DFT results

[r2SCAN] MgZn6Ga12 (space group R-3): average Bader charge of Mg = 1.55 e, average Bader charge of Zn = 0.01 e, average Bader charge of Ga = -0.13 e
[r2SCAN] Hf2Mn3Al (space group P6_3/mmc): average Bader charge of Hf = 1.11 e, average Bader charge of Mn = -0.76 e, average Bader charge of Al = 0.05 e
[r2SCAN+rVV10 shifted to the HSE06 gap] CsNaAgCl3 (space group P2_1/m): n(0) = 1.69, optical dielectric constant = 2.87, real part of the complex refractive index at 589 nm = 1.72, long-wavelength birefringence = 0.015, birefringence at a wavelength of 589 nm = 0.016, Abbe number V_d = 38
[r2SCAN] calcium indate (CaIn2O4) (space group Pnma): hydrostatic pressure coefficient of the energy gap = 32.4 meV/GPa, computed band gap volume deformation potential = -4.80 eV, computed volume deformation potential of the minimum direct band gap = -4.72 eV, modulus of hydrostatic compression = 148 GPa
[r2SCAN+rVV10] C22H18Cl2N2Pd (space group P-1): elastic tensor component C45 = -0.3 GPa, elastic tensor component C46 = 1.9 GPa, elastic tensor component C56 = -0.5 GPa
[r2SCAN] Na2Ag(CO3)2 (space group P21/c): ΔE_f = -1.46 eV per atom
[r2SCAN+rVV10] beta-potassium bismuth sulfide: m_e* (DOS) = 0.44 mₑ, conduction band effective density of states N_c at 300 K = 7.4e+18 cm⁻³, splitting between the lowest and second-lowest conduction bands = 1.32 eV, hole mass = 1.7 mₑ, hole DOS effective mass = 13 mₑ, effective density of states in the valence band at 300 K = 1.2e+21 cm⁻³
[r2SCAN] Sr3Pd7Al2 (space group R-3m): G-modulus = 36.6 GPa, Young's modulus = 96.7 GPa, Poisson's ratio ν = 0.32, mass density = 7.53 g cm⁻³, modulus of hydrostatic compression = 90.6 GPa, A^U = 0.37